Si2ON2 [Cmc21], Al on Si's site, with the pure elements as reservoirs by r2SCAN with HSE06 band edges (remark: not checked against measurements) => defect formation enthalpy with the Fermi energy at midgap -0.29 eV, preferred defect charge q with the electron chemical potential at mid-gap -1 e
Aurivillius-phase SrBi2Ta2O9 [Cmc21], Hf on Bi's site, with the pure elements as reservoirs by r2SCAN with HSE06 band edges (remark: not checked against measurements) => defect formation enthalpy with the Fermi energy at midgap -6.27 eV, preferred defect charge q with the electron chemical potential at mid-gap 1 e
cubic yttrium oxide, point defect Ca_Y, Wyckoff site 8a, coordination number 6 with O ligands, mean distance 2.28 Å, each chemical potential equal to the energy per atom of the pure element by r2SCAN with HSE06 band edges (remark: not checked against measurements) => defect formation enthalpy with the Fermi energy at midgap 2.48 eV, preferred defect charge q with the electron chemical potential at mid-gap -1 e
zinc-blende GeSi [#216], point defect K_i, μ_i = μ_i(pure element) for every species by rev-vdW-DF2 with HSE06 band edges (remark: a lower state may be missing; not checked against measurements) => defect formation enthalpy with the Fermi energy at midgap 3.58 eV, preferred defect charge q with the electron chemical potential at mid-gap 1 e
monoclinic ZrO2 [P21/c], W on Zr's site, with the pure elements as reservoirs by r2SCAN with HSE06 band edges (remark: not checked against measurements) => defect formation enthalpy with the Fermi energy at midgap 4.66 eV, preferred defect charge q with the electron chemical potential at mid-gap 2 e
3C-SiC [F-43m], N on C's site, with the pure elements as reservoirs by rev-vdW-DF2 with HSE06 band edges (remark: not checked against measurements) => defect formation enthalpy with the Fermi energy at midgap -1.76 eV, preferred defect charge q with the electron chemical potential at mid-gap 1 e
Al7BN8 [Cm], Mg on B's site, an ordered alloy, with the pure elements as reservoirs by HSE06 hybrid DFT (remark: not checked against measurements) => defect formation enthalpy with the Fermi energy at midgap -1.36 eV, preferred defect charge q with the electron chemical potential at mid-gap -1 e, defect formation energy ΔH_D,q (q = 0, E_F = E_V) 0.80 eV, defect formation energy ΔH_D,q (q = -1, E_F = E_V) 1.17 eV
HfZrO4 [P-1], Cr on Hf's site, an ordered alloy, with the pure elements as reservoirs by r2SCAN with HSE06 band edges (remark: not checked against measurements) => defect formation enthalpy with the Fermi energy at midgap 5.39 eV, preferred defect charge q with the electron chemical potential at mid-gap -1 e
α-Si3N4 [P31c], In on Si's site, on the 6c site with 4 N neighbours at a mean 1.74 Å, with the pure elements as reservoirs by HSE06 hybrid DFT (remark: not checked against measurements) => defect formation enthalpy with the Fermi energy at midgap 4.07 eV, preferred defect charge q with the electron chemical potential at mid-gap -1 e, defect formation energy ΔH_D,q (q = +1, E_F = E_V) 5.76 eV, defect formation energy ΔH_D,q (q = -1, E_F = E_V) 7.14 eV, defect formation energy ΔH_D,q (q = -3, E_F = E_V) 18.52 eV
bixbyite dysprosium oxide, point defect Cu_i, μ_i = μ_i(pure element) for every species by HSE06 hybrid DFT (remark: a lower state may be missing; the guest's 4f shell is frozen; not checked against measurements) => defect formation enthalpy with the Fermi energy at midgap 2.11 eV, preferred defect charge q with the electron chemical potential at mid-gap 1 e, defect formation energy ΔH_D,q (q = +3, E_F = E_V) -2.09 eV, defect formation energy ΔH_D,q (q = +2, E_F = E_V) -1.89 eV, defect formation energy ΔH_D,q (q = +1, E_F = E_V) -0.63 eV, defect formation energy ΔH_D,q (q = -1, E_F = E_V) 8.92 eV
zinc-blende aluminum phosphide [#216], point defect Sb_P, μ_i = μ_i(pure element) for every species by HSE06 hybrid DFT (remark: not checked against measurements) => defect formation enthalpy with the Fermi energy at midgap 1.51 eV, preferred defect charge q with the electron chemical potential at mid-gap 0.00 e, defect formation energy ΔH_D,q (q = 0, E_F = E_V) 1.51 eV
zircon-type ZrSiO4, point defect Au_Si, μ_i = μ_i(pure element) for every species by HSE06 hybrid DFT (remark: not checked against measurements) => defect formation enthalpy with the Fermi energy at midgap 11.95 eV, preferred defect charge q with the electron chemical potential at mid-gap -1 e, defect formation energy ΔH_D,q (q = +1, E_F = E_V) 12.13 eV, defect formation energy ΔH_D,q (q = 0, E_F = E_V) 13.25 eV, defect formation energy ΔH_D,q (q = -1, E_F = E_V) 15.17 eV, defect formation energy ΔH_D,q (q = -2, E_F = E_V) 18.60 eV
BN (boron nitride) [#216], point defect W_B, μ_i = μ_i(pure element) for every species by r2SCAN with HSE06 band edges (remark: not converged with the cell's size; not checked against measurements) => defect formation enthalpy with the Fermi energy at midgap 11.59 eV, preferred defect charge q with the electron chemical potential at mid-gap 1 e
c-boron phosphide, point defect Cr_B, μ_i = μ_i(pure element) for every species by HSE06 hybrid DFT (remark: a hybrid suits this metal reservoir poorly; not checked against measurements) => defect formation enthalpy with the Fermi energy at midgap 3.89 eV, preferred defect charge q with the electron chemical potential at mid-gap 0.00 e, defect formation energy ΔH_D,q (q = +1, E_F = E_V) 3.12 eV, defect formation energy ΔH_D,q (q = 0, E_F = E_V) 3.89 eV, defect formation energy ΔH_D,q (q = -1, E_F = E_V) 5.46 eV
monoclinic hafnium oxide [#14], point defect As_i, μ_i = μ_i(pure element) for every species by rev-vdW-DF2 with HSE06 band edges (remark: a lower state may be missing; not checked against measurements) => defect formation enthalpy with the Fermi energy at midgap 4.74 eV, preferred defect charge q with the electron chemical potential at mid-gap 1 e
MgZnO2 [#26], point defect Sc_Mg, ordered compound, μ_i set to the pure elements by r2SCAN with HSE06 band edges (remark: not checked against measurements) => defect formation enthalpy with the Fermi energy at midgap -2.78 eV, preferred defect charge q with the electron chemical potential at mid-gap 1 e
MgO [Fm-3m], Cr on Mg's site, with the pure elements as reservoirs by r2SCAN with HSE06 band edges (remark: not checked against measurements) => defect formation enthalpy with the Fermi energy at midgap 1.44 eV, preferred defect charge q with the electron chemical potential at mid-gap 1 e
2H-molybdenum diselenide [#194], point defect C_Mo, μ_i = μ_i(pure element) for every species by HSE06 hybrid DFT (remark: a hybrid suits this metal reservoir poorly; not checked against measurements) => defect formation enthalpy with the Fermi energy at midgap 7.32 eV, preferred defect charge q with the electron chemical potential at mid-gap -1 e, defect formation energy ΔH_D,q (q = +1, E_F = E_V) 7.51 eV, defect formation energy ΔH_D,q (q = 0, E_F = E_V) 7.67 eV, defect formation energy ΔH_D,q (q = -1, E_F = E_V) 8.03 eV, defect formation energy ΔH_D,q (q = -2, E_F = E_V) 9.20 eV
B20 ruthenium monosilicide, point defect As_Si, μ_i = μ_i(pure element) for every species by r2SCAN with HSE06 band edges (remark: an unsure finite-size correction; not checked against measurements) => defect formation enthalpy with the Fermi energy at midgap 1.30 eV, preferred defect charge q with the electron chemical potential at mid-gap 1 e
alpha-quartz GeO2 [P3121], interstitial Ru, with the pure elements as reservoirs by HSE06 hybrid DFT (remark: a lower state may be missing; a hybrid suits this metal reservoir poorly; not checked against measurements) => defect formation enthalpy with the Fermi energy at midgap 2.89 eV, preferred defect charge q with the electron chemical potential at mid-gap 2 e, defect formation energy ΔH_D,q (q = +4, E_F = E_V) -5.33 eV, defect formation energy ΔH_D,q (q = +3, E_F = E_V) -5.12 eV, defect formation energy ΔH_D,q (q = +2, E_F = E_V) -2.96 eV, defect formation energy ΔH_D,q (q = +1, E_F = E_V) 0.67 eV
InP (indium phosphide), point defect F_i, μ_i = μ_i(pure element) for every species by r2SCAN+rVV10 with HSE06 band edges (remark: a lower state may be missing; not checked against measurements) => defect formation enthalpy with the Fermi energy at midgap -2.60 eV, preferred defect charge q with the electron chemical potential at mid-gap -1 e
trigonal yttrium oxyfluoride, point defect As_Y, μ_i = μ_i(pure element) for every species by rev-vdW-DF2 with HSE06 band edges (remark: not checked against measurements) => defect formation enthalpy with the Fermi energy at midgap 7.27 eV, preferred defect charge q with the electron chemical potential at mid-gap 0.00 e
As2Se3 [C2/m], interstitial Ni, with the pure elements as reservoirs by HSE06 hybrid DFT (remark: a lower state may be missing; a hybrid suits this metal reservoir poorly; not checked against measurements) => defect formation enthalpy with the Fermi energy at midgap -0.08 eV, preferred defect charge q with the electron chemical potential at mid-gap 1 e, defect formation energy ΔH_D,q (q = +2, E_F = E_V) -0.99 eV, defect formation energy ΔH_D,q (q = +1, E_F = E_V) -0.59 eV, defect formation energy ΔH_D,q (q = 0, E_F = E_V) 0.27 eV
InAs (indium arsenide), point defect Pd_i, μ_i = μ_i(pure element) for every species by rev-vdW-DF2 with HSE06 band edges (remark: a lower state may be missing; not checked against measurements) => defect formation enthalpy with the Fermi energy at midgap 0.86 eV, preferred defect charge q with the electron chemical potential at mid-gap 0.00 e
GaP (gallium phosphide), point defect C_P, μ_i = μ_i(pure element) for every species by rev-vdW-DF2 with HSE06 band edges (remark: not checked against measurements) => defect formation enthalpy with the Fermi energy at midgap 1.91 eV, preferred defect charge q with the electron chemical potential at mid-gap -1 e
zinc-blende cadmium sulfide, point defect Si_S, μ_i = μ_i(pure element) for every species by r2SCAN with HSE06 band edges (remark: not checked against measurements) => defect formation enthalpy with the Fermi energy at midgap 4.19 eV, preferred defect charge q with the electron chemical potential at mid-gap 2 e
AlN (aluminum nitride), point defect Mn_i, μ_i = μ_i(pure element) for every species by rev-vdW-DF2 with HSE06 band edges (remark: a lower state may be missing; not checked against measurements) => defect formation enthalpy with the Fermi energy at midgap 5.81 eV, preferred defect charge q with the electron chemical potential at mid-gap 1 e
ScAl7N8 [#8], point defect As_Sc, ordered compound, μ_i set to the pure elements by rev-vdW-DF2 with HSE06 band edges (remark: not checked against measurements) => defect formation enthalpy with the Fermi energy at midgap 4.68 eV, preferred defect charge q with the electron chemical potential at mid-gap 2 e
GeSi3 [#115], point defect Cr_i, ordered compound, μ_i set to the pure elements by HSE06 hybrid DFT (remark: a lower state may be missing; a hybrid suits this metal reservoir poorly; not checked against measurements) => defect formation enthalpy with the Fermi energy at midgap 1.43 eV, preferred defect charge q with the electron chemical potential at mid-gap 1 e, defect formation energy ΔH_D,q (q = +1, E_F = E_V) 0.97 eV, defect formation energy ΔH_D,q (q = 0, E_F = E_V) 1.88 eV
3R-molybdenum disulfide, point defect F_S, Wyckoff site 3a, coordination number 3 with Mo ligands, mean distance 2.40 Å, each chemical potential equal to the energy per atom of the pure element by HSE06 hybrid DFT (remark: not checked against measurements) => defect formation enthalpy with the Fermi energy at midgap -0.37 eV, preferred defect charge q with the electron chemical potential at mid-gap 0.00 e, defect formation energy ΔH_D,q (q = +1, E_F = E_V) -0.87 eV, defect formation energy ΔH_D,q (q = 0, E_F = E_V) -0.37 eV, defect formation energy ΔH_D,q (q = -1, E_F = E_V) 0.88 eV
β-gallium oxide [#12], point defect Ce_Ga, at the 4i position with 6 O nearest neighbours, average bond length 2.00 Å, with elemental reservoirs by HSE06 hybrid DFT (remark: a hybrid suits this metal reservoir poorly; not checked against measurements) => defect formation enthalpy with the Fermi energy at midgap -4.01 eV, preferred defect charge q with the electron chemical potential at mid-gap 1 e, defect formation energy ΔH_D,q (q = +1, E_F = E_V) -6.12 eV, defect formation energy ΔH_D,q (q = 0, E_F = E_V) -2.86 eV
rutile titanium dioxide [#136], point defect Be_Ti, μ_i = μ_i(pure element) for every species by r2SCAN with HSE06 band edges (remark: not checked against measurements) => defect formation enthalpy with the Fermi energy at midgap 4.75 eV, preferred defect charge q with the electron chemical potential at mid-gap -2 e